Calculated properties

crystal	space group	system	method	remark	result
alpha-aluminium oxide	R-3c	interstitial C atom (C_i), spin state with total moment 0 μB for defect charge +4 and 1 μB for defect charge +3, metastable form of the defect at charge +4	DD-r²SCAN	the same atoms are lower as another defect; an unsure charge correction; such barriers missed their lab check, and real ones can be far lower	classical hole trapping barrier from configuration-coordinate potential energy curves, defect charge +3 before capture 0.05 eV; Marcus barrier for hole capture in charge state +3 0.02 eV
monoclinic HfO2	P21/c	interstitial Rh, net spin 1 μB at charge +4 and 0 μB at charge +3	DD-r²SCAN	an unsure charge correction; the host also self-traps holes; such barriers missed their lab check, and real ones can be far lower	classical hole trapping barrier from configuration-coordinate potential energy curves, defect charge +3 before capture 0.02 eV; Marcus barrier for hole capture in charge state +3 0.02 eV
4H-silicon carbide	-	Si-site Ni (Ni_Si), at a hexagonal (h) Si lattice site, total spin moment 1 μB in the +1 charge state and 2 μB in the 0 charge state	HISS	from an extrapolated curve; such barriers missed their lab check, and real ones can be far lower	classical hole trapping barrier from configuration-coordinate potential energy curves, defect charge 0 before capture 0.03 eV
beta-gallia	-	O-site As (As_O), oxygen site having 4 gallium neighbours, mean distance 2.01 Å, excess of spin-up over spin-down worth 0 μB at charge +5 and 1 μB at charge +4	HISS	it has rearranged away from the named sites; the same atoms are lower as another defect; one charge is never the lowest (negative U); an unsure charge correction; the host also self-traps holes; such barriers missed their lab check, and real ones can be far lower	classical hole trapping barrier from configuration-coordinate potential energy curves, defect charge +4 before capture 0.14 eV
β-silicon nitride	-	Si-site Re (Re_Si), spin state with total moment 1 μB for defect charge -4 and 2 μB for defect charge -5, metastable form of the defect at charge -4	DD-r²SCAN	one charge is never the lowest (negative U); a lower electronic state was found; an unsure charge correction; such barriers missed their lab check, and real ones can be far lower	classical barrier for electron capture at charge state -4 (configuration-coordinate diagram) 0.73 eV; electron capture barrier from Marcus theory (initial charge state -4) 0.75 eV
α-quartz SiO2	P3221	P on Si's site, net spin 1 μB at charge 0 and 0 μB at charge -1, in a metastable form at charge 0	HISS	one charge is never the lowest (negative U); one vibration describes it poorly; such barriers missed their lab check, and real ones can be far lower	classical barrier for electron capture at charge state 0 (configuration-coordinate diagram) 0.01 eV; electron capture barrier from Marcus theory (initial charge state 0) 0.01 eV; Marcus barrier for hole capture in charge state -1 0.69 eV
wurtzite gallium(III) nitride	P6_3mc	interstitial Ir atom (Ir_i), overall spin moment 1 μB when the defect charge is +2, 0 μB when it is +1	HISS	one charge is never the lowest (negative U); such barriers missed their lab check, and real ones can be far lower	classical barrier for electron capture at charge state +2 (configuration-coordinate diagram) 1.47 eV; electron capture barrier from Marcus theory (initial charge state +2) 1.68 eV; classical hole trapping barrier from configuration-coordinate potential energy curves, defect charge +1 before capture 0.22 eV; Marcus barrier for hole capture in charge state +1 0.15 eV
InGaZnO4 (IGZO)	P2/m	O-site N (N_O), cations ordered, O site, first shell of 2 Ga + 2 Zn with mean distance 1.99 Å, m_tot = 1 μB at q = +2 and 2 μB at q = +1, metastable (not lowest-energy) state at q = +1	HISS	one charge is never the lowest (negative U); such barriers missed their lab check, and real ones can be far lower	classical hole trapping barrier from configuration-coordinate potential energy curves, defect charge +1 before capture 1.39 eV
wurtzite aluminum nitride	P6_3mc	Be–vacancy defect pair (Be_Al–V_Al), overall spin moment 1 μB when the defect charge is -1, 0 μB when it is -2	HISS	the spin is unsure; may be a broken-symmetry spin state; the pair isn't bound at some charges; from an extrapolated curve; such barriers missed their lab check, and real ones can be far lower	classical hole trapping barrier from configuration-coordinate potential energy curves, defect charge -2 before capture 1.38 eV
monoclinic zirconium oxide	P2_1/c	Zr-site Cr (Cr_Zr), overall spin moment 0 μB when the defect charge is +2, 1 μB when it is +1	HISS	the same atoms are lower as another defect; the spin is unsure; a lower electronic state was found; the host also self-traps holes; such barriers missed their lab check, and real ones can be far lower	classical hole trapping barrier from configuration-coordinate potential energy curves, defect charge +1 before capture 0.18 eV; Marcus barrier for hole capture in charge state +1 0.15 eV
diamond cubic silicon	-	Al–vacancy pair (Al_Si–V_Si), overall spin moment 0 μB when the defect charge is +1, 1 μB when it is 0	r²SCAN	such barriers missed their lab check, and real ones can be far lower	classical hole trapping barrier from configuration-coordinate potential energy curves, defect charge 0 before capture 0.00 eV; Marcus barrier for hole capture in charge state 0 0.00 eV